Hf2Ti2Cr3N7 in R3m, at 6 GPa / PBEsol / unit-cell parameter a: 3.039 angstrom / lattice parameter c: 48.92 angstrom / ρ$_{calc}$: 8.996 g/cm^3 / avg. NN distance r$_{NN}$: 2.083 angstrom / minimum first-shell distance around Cr: 2.037 angstrom / maximum first-shell Cr–neighbour separation r$_{max}$: 2.082 angstrom